| Crystal | System | Functional | Remark | ¹⁷O quadrupole coupling constant (C_Q) [MHz] | Quadrupolar asymmetry parameter η_Q |
|---|---|---|---|---|---|
| low-density a-InGaZnO₄ model with ρ = 4.75 g·cm⁻³ | O atom (bonded to 2 In, 1 Ga and 1 Zn; 3.34 Å from the defect) at interstitial H (charge -1; as H on metal; nearest metals In at 1.8 Å, Ga at 2.8 Å, In at 3.1 Å, In at 3.1 Å and Zn at 3.2 Å) | DFT-r2SCAN | such values missed their lab check; a learned potential made the glass; usually not the lowest form at this charge | -2.54 | 0.56 |